First-principles data

With PBEsol, we obtain for UCu2As2 (space group P-3m1) a density of states within about 0.2 eV of the Fermi energy of 0.906 states/eV per atom, an electron spin polarization in an energy window around EF of 99.52 % and a maximum local spin moment of 1.831 μ_B.
With r2SCAN, we obtain for Be3ZnO4(100) surface (space group I-42m) (4.0 Å film) (remark: doubtful: the cells may differ in a second way, such as a distortion that only some of them made, so their differences needn't come from the stated change) an E_vac − E_VBM of 6.70 eV.
With WC, we obtain for FePd2Zn(110) surface (space group P4/mmm) (3.9 Å film) (remark: doubtful: it includes the strain energy of another functional's geometry) a surface energy per unit area of 2.01 J m-2.
With r2SCAN, we obtain for a H dopant on an O site (site 2 of 3) in n = 2 Ruddlesden–Popper Sr3Ti2O7 (1 in 14) a substitution energy of 4.87 eV.
Calculations on a neutral Ga vacancy in a sheet of RhGaSe3 (20-atom cell) with PBEsol yield a conduction band minimum below the vacuum level of 5.36 eV.
With r²SCAN+D3(BJ), we obtain for Y4O2I3Br (space group Cm) an E_f of -2.44 eV atom⁻¹.
With PBEsol, we obtain for Zn6SnO8 (space group Fm-3m) an average electron effective mass of 0.20 m0.
With DD-r²SCANH, we obtain for Pd substituting for Hf in HfS3 (space group P21/m) (1 in 8) (remark: doubtful) a calculated widest DOS gap near the Fermi level EF of 1.215 eV. In the lab, undoped HfS3 (ZrSe3 type, P21/m) shows an optical gap of 2.8 eV (optical absorption).
Calculations on CrCo4Rh4 (space group Cm) with r2SCAN yield a calculated band gap of 0.00 eV.
Calculations on Sc3TeSe(010) surface (space group P21/m) (5.8 Å film) with LDA (remark: doubtful: the cell's symmetry or starting geometry may have kept it from a lower structure) yield a density of states within about 0.2 eV of the Fermi energy of 1.446 states/eV per atom.
With r2SCAN, we obtain for ordered CdS0.75Se0.125Te0.125 (space group R3m) a calculated energy gap between occupied and unoccupied states of 0.120 eV.
With PBEsol+DMFT, we obtain for an Ag dopant on a Rh site in VRh2Ga (space group I4/mmm) (1 in 16) a largest local d moment surviving at long times in the paramagnet of 0.653 μ_B and a highest instantaneous on-site magnetic moment of the d electrons of 1.934 μ_B.
Calculations on La substituting for Ba in Ba2Nb5O9 (space group P4/mmm) (1 in 4) with PBEsol yield a substitution energy of 0.47 eV.
With rVV10, we obtain for Sn3Ge5Se5Te3 (space group Cm) a calculated widest DOS gap near the Fermi level EF of 0.584 eV and a calculated energy gap between occupied and unoccupied states of 0.584 eV.
With HSE06, we obtain for TaCu5(110) surface (space group P4/mmm) (7.7 Å film) a calculated band gap of 0.00 eV.
Calculations on the (11-20) surface of Ba2RhNi (space group R3m) (8.5 Å film) with PET-OMat-S (machine-learned potential) yield a surface energy per unit area of 0.48 J m-2.
With BEEF-vdW, we obtain for Al3GaS4I4 (space group Cm) an E_f of -0.96 eV atom⁻¹.
With r2SCAN, we obtain for a S dopant on a N site (4-fold site) in U2N3 (space group P-3m1) (1 in 18) a density of states within about 0.4 eV of the Fermi energy of 0.640 states/eV per atom, an electron spin polarization in an energy window around EF of 97.69 %, a total spin magnetic moment of the cell of 19 μ_B and a maximum local spin moment of 1.433 μ_B.
Calculations on the (100) surface of La3Fe2N3P2 (space group I4/mmm) (5.6 Å film) with PET-OMat-S (machine-learned potential) (remark: doubtful: the cells may differ in a second way, such as a distortion that only some of them made, so their differences needn't come from the stated change) yield a surface energy per unit area of 1.63 J m-2.
With r²SCAN+D3(BJ), we obtain for Sr2HgAsSb(100) surface (space group Cmc21) (4.6 Å film) a surface energy per unit area of 0.80 J m-2.
With PBEsol, we obtain for a Ti dopant on a Bi site in Bi4Si3O12 (space group I-43d) (1 in 8) a total spin magnetic moment of the cell of 1 μ_B and a maximum local spin moment of 0.717 μ_B.
Calculations on SnSb3 (space group R-3m) with r2SCAN yield a density of states within about 0.4 eV of the Fermi energy of 0.312 states/eV per atom.
With DD-PBE0, we obtain for Cu substituting for Zn (next to 4 Se) in Zn4SSe3 (space group P-4m2) (1 in 16) (remark: doubtful) a total spin magnetic moment of the cell of 1 μ_B and a maximum local spin moment of 0.266 μ_B.
Calculations on a Sn dopant on a Mn site (4-fold site) in cubic LaMn7O12 (1 in 14) with vdW-DF-C09 yield a density of states within about 0.4 eV of the Fermi energy of 0.409 states/eV per atom, an electron spin polarization in an energy window around EF of -16.07 %, a total spin magnetic moment of the cell of 51.89 μ_B and a maximum local spin moment of 3.884 μ_B.
Calculations on a neutral O interstitial in ScAl5N6 (space group P31m) (36-atom cell, from the pure elements) with r2SCAN yield a formation energy E_f of 0.88 eV.
With mBEEF, we obtain for CoNiAgAl3 (space group I4/mmm) an E_f of -0.51 eV atom⁻¹.
Calculations on InCrBF6 (space group P1) with PBEsol+DMFT yield a largest local d moment surviving at long times in the paramagnet of 3.890 μ_B and a highest instantaneous on-site magnetic moment of the d electrons of 3.921 μ_B.
With r²SCAN+SOC, we obtain for a neutral Ag-on-Te antisite (site 2 of 2) in Ag5BiTe6 (space group C2/m) (36-atom cell) a density of states within about 0.4 eV of the Fermi energy of 0.471 states/eV per atom.
With PBEsol, we obtain for SrCaZnP2 (space group Cmc21) a minimum optical phonon frequency ω_min at the Γ point (imaginary modes negative) of 89.02 cm⁻¹.
With TASK, we obtain for FeCoPd2(100) surface (space group I4/mmm) (7.5 Å film) a workfunction of 4.13 eV.
Calculations on a Ti dopant on a La site in Ba2LaRuO6 (space group R-3) (1 in 4) with r2SCAN (remark: not the ground state) yield a total spin magnetic moment of the cell of 11 μ_B and a maximum local spin moment of 1.809 μ_B.
Calculations on a neutral Zn self-interstitial in BaMgZn2Al2 (space group P-3m1) (24-atom cell, from the pure elements) with SevenNet-0 (machine-learned potential) yield a formation energy E_f of 0.61 eV.